Computed values

Within PBEsol+D3(BJ), CdO2Sr (space group R-3m, no. 166) (remark: doubtful) is found to have an orientationally averaged effective hole mass (harmonic average) of 0.984 mₑ. As2BaBi (space group C2/m, no. 12) was studied in MACE-MPA-0 (machine-learned potential), where its formation energy equals -0.52 eV per atom. Within PET-OMAD-S (machine-learned potential), CTa (space group Cmcm, no. 63) (remark: without LO-TO splitting) is found to have a highest optical phonon frequency at Γ of 629 1/cm. Within DFT (r2SCAN), Ba2CN2F2 (space group P-3m1) is found to have a ρ of 4.162 g/cm³, a mean NN distance of 2.042 Å, a lattice parameter a of 4.344 Å and a ⟨d⟩ from the Ba site to its 7 NNs of 2.733 Å. Cd4Mg2SeTe5 (space group P3m1, no. 156) was studied in PET-OMat-S (machine-learned potential), where its mean atomic volume equals 34.6 Å^3/atom. ordered Ti3Al0.5Ga0.5C (space group Fm-3m, no. 225) was studied in DFT (r2SCAN), where its longitudinal wave speed cL in a polycrystal equals 8.042 km s⁻¹, its transverse wave speed cT in a polycrystalline solid equals 4.751 km s⁻¹ and its Debye temperature derived from elastic moduli equals 644.0 K. CdIn4P4S (space group R3m, no. 160) was studied in PET-OMAD-S (machine-learned potential), where its Hill-averaged shear modulus GH equals 28.54 GPa, its modulus of elasticity (Hill average) equals 74.18 GPa, its stiffness matrix element C11 equals 106.9 GPa, its stiffness matrix element C12 equals 41.63 GPa, its stiffness matrix element C13 equals 35.86 GPa and its stiffness matrix element C33 equals 114.8 GPa. AlCu2Nb3 (space group P4/mmm, no. 123) was studied in DFT (r2SCAN), where its product of resistivity and electron mean free path along the c direction equals 50.14 10⁻¹⁶ Ω m². Within DFT (r2SCAN), HfNTa2 (space group P4/nmm, no. 129) is found to have a formation energy of -0.91 eV per atom. Y2S2Se (space group R-3m) was studied in PET-OMAD-S+D3(BJ) (machine-learned potential), where its mean atomic volume equals 24.2 Å^3/atom. hcp Co (space group P6_3/mmc, no. 194) (-1% uniaxial strain along [1-100]) was studied in EAM (force field), where its lowest zone-centre optic mode frequency (negative when imaginary) equals 159.4 1/cm. Within r2SCAN+rVV10, GaNaO2 (space group R-3m, no. 166) (+3% biaxial strain in the (0001) plane) is found to have a strain energy of 20.55 meV/atom and a half-trace of the in-plane stress tensor (compression negative) of 10.34 GPa. Within rigid-ion Morse (force field), MgO3Zn2 (space group I4/mmm, no. 139) is found to have a mean atomic volume of 9.2 Å^3/atom. Within optB88-vdW, AgAuIr2Sn8 (space group I4/mmm, no. 139) is found to have a formation energy of -0.14 eV per atom. Al2SeS (space group P2/m) was studied in SCAN+rVV10, where its electron effective mass m* equals 0.45 mₑ. Within DFT-PBEsol, Pb2IrBiO6 (space group R-3) is found to have a mean atomic volume of 14.3 Å^3/atom. Al3Co5 (space group Im-3m, no. 229) was studied in WC, where its average DOS within approximately ±0.4 eV of the Fermi level equals 0.901 states/eV per atom, its DOS spin polarization near EF equals -33.17 % and its largest single-site spin moment (m_max) equals 1.671 μ_B. Within WC, Ag2AlCu (space group Pmmm, no. 47) is found to have an average DOS within approximately ±0.2 eV of the Fermi level of 0.281 states/eV per atom and a Fermi-surface average of vF of 10.97 10⁵ m/s. Bi2Sr3 (space group R-3, no. 148) was studied in DFT-PBEsol, where its Hill-averaged shear modulus GH equals 17.14 GPa, its modulus of elasticity (Hill average) equals 42.91 GPa, its stiffness matrix element C11 equals 56.91 GPa, its stiffness matrix element C12 equals 22.44 GPa, its stiffness matrix element C13 equals 14.86 GPa and its stiffness matrix element C33 equals 44.48 GPa. ordered Ag2ZnSiSe1.5S2.5 (space group P1, no. 1) was studied in DFT-PBEsol, where its mean atomic volume equals 21.4 Å^3/atom. Within DFT (LDA), ordered Al0.8Ga0.2 (space group I4/m, no. 87) (on the lattice of Al4Si) (remark: without LO-TO splitting) is found to have a highest optical phonon frequency at Γ of 316 1/cm. Within DFT (r2SCAN), GaNbNi4 (space group P-1, no. 2) is found to have a maximum zone-centre vibrational frequency of the computational cell of 305.0 1/cm. Within r2SCAN+D3(BJ), Sn4S6TeSe (space group P1) is found to have an average nearest-neighbor distance around Te (CN = 3) of 2.858 Å. Within hybrid DFT (HSE06), AgCuY (space group I4mm, no. 107) is found to have a theoretical E_gap of 0.00 eV.